PBEsol run on WSi2 (I4/mmm), randomly distributed N interstitials, concentration of 12.2 per 100 host sites (remark: a cell changed shape, which a film might not allow) finished: typical N–N nearest-neighbor distance = 2.76 Å, typical interatomic distance from nitrogen to the closest tungsten atom = 2.07 Å, typical interatomic distance from nitrogen to the closest silicon atom = 1.78 Å, typical W–W nearest-neighbor distance = 3.10 Å, typical interatomic distance from tungsten to the closest silicon atom = 2.52 Å, typical Si–Si nearest-neighbor distance = 2.56 Å
transition-state theory on rev-vdW-DF2//r2SCAN+rVV10 (no better than guessing on published processes) run on clean Cu(111) vs. methylated amorphous SiO2 as a proxy for SiOCH, with Si-CH3 and OH densities of 2.8 and 1.4 nm⁻², initial uptake of RuO4 after the inhibitor acetic acid (100 Pa; a layer with a one-molecule gap in each cell wherever it stays, which leaves SiOCH with none), precursor partial pressure 10 Pa (remark: this method missed its lab check on sticking probabilities; first steps on ideal surfaces, not a film's selectivity; one patch of a glass that a learned potential made; the limits are for a further step that takes 1 s or no time; the slab may have a lower form; this approach missed its lab check on selectivity; uptake on Cu(111) is rough; uptake on SiOCH may be too low) finished: log10 uptake-rate ratio, Cu(111) over SiOCH, at 250 °C (lower bound) = -0.5, upper bound of log_10(r_Cu(111)/r_SiOCH), r = uptake rate, at 250 °C = 11.9
RPBE on r2SCAN geometries run on Cu (Fm-3m), (111) coherent twin boundary, 2% biaxial compressive strain in the plane (remark: not checked against measurements) finished: planar fault energy = 17.5 mJ/m²
LAK on r2SCAN geometries run on amorphous In-Ga-Zn oxide (In:Ga:Zn = 2:1:2), O atom (bonded to 1 In and 3 Zn; 3.25 Å from the defect) at interstitial H (charge -1; as a hydroxyl; nearest metals Ga at 2.4 Å, Zn at 2.4 Å, Zn at 2.6 Å, Zn at 2.7 Å and Zn at 2.9 Å) (remark: such values missed their lab check; a learned potential made the glass; metals trap two of the electrons, and in HSE06 such forms are almost never as stable as charge +1; includes a lasting rearrangement of the glass) finished: NQCC C_Q for ¹⁷O = 3.91 MHz
rev-vdW-DF2 run on Sc2C (P-3m1) (remark: not checked against measurements) finished: Gibbs energy of formation, harmonic approximation, 200 °C = -0.492 eV per atom, Gibbs energy of formation, harmonic approximation, 300 °C = -0.490 eV per atom, Gibbs energy of formation, harmonic approximation, 400 °C = -0.489 eV per atom
LAK on r2SCAN geometries run on In-Ga-Zn oxide (amorphous, 2:1:1 metal atomic ratio), Ga atom (bonded to 4 O; 2.95 Å from the defect) at interstitial H (charge -1; as H on metal; nearest metals In at 1.8 Å, Zn at 2.0 Å, In at 2.8 Å, In at 2.9 Å and Ga at 2.9 Å) (remark: such values missed their lab check; a learned potential made the glass; usually not the lowest form at this charge) finished: C_Q(⁷¹Ga) = 22.7 MHz
r2SCAN run on GaAs:C (F-43m, N_C = 3.4×10²⁰ cm⁻³, 1.56% of As sites), non-SOC calculation, ordered array of neutral impurities, host at its undoped r2SCAN lattice constants (remark: not checked against measurements) finished: distance of E_F below the VB edge (undoped host, equal number of holes, jellium countercharge) = 0.143 eV
ωB97X-D3(BJ) run on gaseous WF5⁺, singlet, cation of: tungsten pentafluoride finished: Hirshfeld atomic charge of W = 1.29 e, least positive Hirshfeld partial charge among the fluorine atoms = -0.08 e, highest Hirshfeld charge on any F atom = -0.04 e